Compound & Space group & Method & Remark & Largest local spin magnetic moment μ$_{spin}$ [Bohr magnetons] \\
\hline
TbAgTe$_{2}$ & P$\bar{4}$2$_{1}$m & TASK & not the ground state & 5.838 \\